Simulation summary

Compound	Space group	System	Theory	Remark	Result
ZnNiCr4S8	F-43m, #216	-	r2SCAN	-	E above hull 3 meV/atom; atomization energy per atom 4.11 eV per atom; calculated density 3.99 g/cc
Mg4IrPt3	P4/mmm, #123	193Ir Mössbauer spectrum	r2SCAN	-	Ir Mössbauer shift δ (w.r.t. Ir metal) -0.40 mm/s
YPt4Ag	F-43m, #216	-	r2SCAN	-	Y 4d partial density of states at the Fermi level per eV per Y atom 0.70; Pt 5d partial density of states at the Fermi level per eV per Pt atom 0.72; Ag 4d partial density of states at the Fermi level per eV per Ag atom 0.027
KCdCo2Cl8	P-1, #2	-	r2SCAN+U+rVV10	-	dNN(Co–Cl) 2.20 Å; dNN(Cd–Cl) 2.60 Å; dNN(K–Cl) 3.41 Å
EuReH9	P63/mmc, #194	-	HSE06	-	calculated Eg^dir 2.45 eV; calculated Eg^SOC 2.23 eV
La2AgGa	P4/mmm, #123	-	r2SCAN	-	elastic stiffness C11 83.0 GPa; elastic stiffness C12 32.3 GPa; elastic stiffness C13 46.3 GPa; elastic stiffness C33 67.7 GPa; elastic stiffness C44 27.5 GPa; elastic stiffness C66 11.6 GPa
GdNiGa4	Cmcm	-	r2SCAN	-	average Bader volume per Gd atom 17.5 Å3; average Bader volume per Ni atom 14.5 Å3; average Bader volume per Ga atom 17.5 Å3
MgZn2MoN4	I-42m	-	r2SCAN	-	elastic stiffness C11 215 GPa; elastic stiffness C12 120 GPa; elastic stiffness C13 123 GPa; elastic stiffness C33 191 GPa; elastic stiffness C44 86.1 GPa; elastic stiffness C66 89.3 GPa
Y2Cu3AuGe4	P-4m2, #115	-	r2SCAN	-	ρ × λ (worst axis) 18.3 ×10⁻¹⁶ Ω m²
Ca2ZnAl2	Immm, #71	-	r2SCAN	-	volume per atom 23.8 Å³ per atom
Y2Pt2Zn	Immm, #71	-	r2SCAN	-	density of states at the Fermi level 0.56 per eV per atom
Mg3MnNi8	R3m	-	r2SCAN	-	volume per atom 12.6 Å³ per atom
YScIn	P63/mmc, #194	-	r2SCAN	-	calculated band gap 0.00 eV
Ba10CuZn4W5O30	P-1, #2	-	r2SCAN+U	-	dNN(W–O) 1.89 Å; dNN(Cu–O) 2.02 Å; dNN(Zn–O) 2.08 Å; dNN(Ba–O) 2.82 Å
MoP4	C2/c	-	r2SCAN	-	imaginary part of the dielectric constant due to interband transitions at 3 eV 12; imaginary part of the dielectric constant due to interband transitions at 5 eV 17
KH2SeI	Pmma	-	r2SCAN+rVV10	-	electron effective mass m* (in-plane) 0.45 m₀; electron density-of-states effective mass 0.40 m₀; electron effective density of states (Nc) at 300 K 6.3e+18 cm^-3; energy offset of the second conduction band from the first 0.71 eV; effective mass of holes 1.2 m₀; hole mass mh along the layers 2.2 m₀
Nd3RuO7	Amm2, #38	-	HSE06	4f levels left out	calculated Eg^dir 2.62 eV
NaCd2PuO6	R3, #146	-	r2SCAN	-	magnetization M 0.10 μB/atom
Cu3Pt3Te8	R-3m, #166	-	r2SCAN+rVV10	-	Cu 3d partial density of states at the Fermi level per eV per Cu atom 0.32; Pt 5d partial density of states at the Fermi level per eV per Pt atom 0.32; Te 5s partial density of states at the Fermi level per eV per Te atom 0.033; Te 5p partial density of states at the Fermi level per eV per Te atom 0.59
YPtZn	Cmcm, #63	-	r2SCAN	-	ratio of absorption cross-section to particle volume for a small sphere suspended in water at wavelengths of 400 to 700 nm 24 μm²/μm³; ratio of absorption cross-section to particle volume for a small sphere suspended in water at wavelengths of 700 to 1350 nm 5.9 μm²/μm³
Sr7Zr(BO3)6	R-3, #148	-	r2SCAN+SOC	-	valence-band spin splitting 0.00 meV; valence-band linear Rashba/Dresselhaus spin-splitting coefficient 0.00 eV Å; CB spin splitting 0.00 meV; linear spin-splitting coefficient of the conduction band 0.00 eV Å
Zn2Te2O7	P1	-	r2SCAN	-	elastic stiffness C24 19.6 GPa; elastic stiffness C25 -8.7 GPa; elastic stiffness C26 -13.4 GPa; elastic stiffness C34 11.2 GPa; elastic stiffness C35 -9.9 GPa; elastic stiffness C36 -5.1 GPa
Rh2VGe	I4/mmm, #139	-	r2SCAN	-	elastic stiffness C11 297 GPa; elastic stiffness C12 188 GPa; elastic stiffness C13 180 GPa; elastic stiffness C33 344 GPa; elastic stiffness C44 98.3 GPa; elastic stiffness C66 146 GPa
MnSnGeO5	C2/c, #15	-	r2SCAN+U	-	energy separation to the next valence band of the same spin 0.36 eV